First-principles data

Crystal & Space group & Case & Method & Remark & Calculated band gap [eV] & measured \\
\hline
Fe$_{3}$Pd$_{5}$ & Cmmm, no. 65 & no spin & v2-sregTM & - & 0.00 & - \\
AgAlGeS$_{4}$ & I$\bar{4}$, no. 82 & -2% uniaxial strain along [001] & r2SCAN & - & 2.56 & - \\
Na$_{2}$AgBiS$_{4}$ & I$\bar{4}$, no. 82 & - & HSE06 & - & 1.58 & - \\
Ta$_{6}$WMo$_{5}$ & Immm, no. 71 & - & HSEsol & - & 0.00 & - \\
CaMgTi4O10 & Amm2 & -0.5% uniaxial strain along [001] & DD-r²SCANH & - & 6.11 & - \\
MgBi2O4 & C2/m & at 4.5 GPa & r²SCAN0+SOC & - & 3.84 & - \\
Ac$_{2}$O$_{3}$ & P$\bar{3}$m1, no. 164 & -3% biaxial strain in the (0001) plane & HSEsol & - & 4.72 & - \\
NbSn2S5Se & P3m1 & - & r2SCAN & - & 0.00 & - \\
NiSi & Pmmn, no. 59 & +2.4% shear strain between [100] and [001] & vdW-DF-cx & - & 0.00 & unstrained NiSi (Pnma): band gap = 0 eV (metallic, no gap) \\
In$_{2}$CS & I$\bar{4}$2d, no. 122 & +4.5% uniaxial strain along [110] & WC & - & 0.41 & - \\
orthorhombic Al6NiIrTi4 & Imm2 & - & r2SCAN & - & 0.00 & - \\
Sb3Se4 & R-3m & -3.6% uniaxial strain along [11-20] & TASK & - & 0.00 & - \\
YTiPd$_{6}$ & Pmm2, no. 25 & - & LDA & - & 0.00 & - \\
BaCd2 & Imma & - & HLE17 & - & 0.00 & - \\
Ti$_{8}$Al$_{4}$CN$_{3}$ & P$\bar{3}$m1, no. 164 & - & optB86b-vdW & - & 0.00 & - \\
LaSc$_{3}$As$_{4}$Se$_{4}$ & Pm, no. 6 & +2.25% biaxial strain in the (010) plane & M06 & - & 1.08 & - \\
VRh & Cmmm, no. 65 & -2% biaxial strain in the (001) plane & PBEsol & - & 0.00 & - \\
Sr2TiPbO6 & R3 & on the lattice of Sr2ZrPbO6 & r2SCAN & - & 1.83 & - \\
Cu$_{2}$CoAl$_{4}$ & P4/mmm, no. 123 & - & PBEsol+SOC & - & 0.00 & - \\
AtIBr$_{2}$ & Cmc2$_{1}$, no. 36 & - & HISS+SOC & - & 1.66 & - \\
AuRhO$_{2}$ & P6$_{3}$/mmc, no. 194 & - & PBEsol+DMFT & - & 0.92 & - \\
BaSe$_{2}$Mo$_{2}$O$_{11}$ & Cmc2$_{1}$, no. 36 & +2.25% biaxial strain in the (010) plane & HSE06@PBE & - & 4.19 & - \\
Sn$_{4}$Se$_{3}$SC$_{4}$N$_{4}$F$_{4}$ & Pm, no. 6 & +1.5% biaxial strain in the (001) plane, other dimensions held & B3PW91 & - & 3.73 & - \\
Y4CoCuPd & P2/m & - & HSEsol+SOC & - & 0.00 & - \\
ScAg$_{2}$O$_{4}$ & I4$_{1}$/a, no. 88 & -0.75% uniaxial strain along [001] & r2SCAN & - & 0.00 & - \\
MnSnGe & I4mm, no. 107 & spins parallel & rMS-RPBEl & - & 0.00 & - \\
SrBi2O4 & R-3m & - & TASK & - & 3.58 & - \\
Mg$_{4}$LaGa$_{3}$ & P4/mmm, no. 123 & - & PBEsol & - & 0.00 & - \\
SbGa$_{3}$P$_{2}$As$_{2}$ & R3m, no. 160 & - & HSE06 & - & 0.00 & - \\
Cs$_{2}$TeAt$_{6}$ & I4/mmm, no. 139 & - & DD-RSH-CAM & - & 1.73 & - \\
CdSe & Fm-3m & +0.75% uniaxial strain along [001] & HSE06 & doubtful & 0.34 & unstrained CdSe (P63mc): band gap = 1.7 eV (300 K) \\
alpha-KrF$_{2}$ & I4/mmm, no. 139 & - & GLLB-SC & - & 5.86 & - \\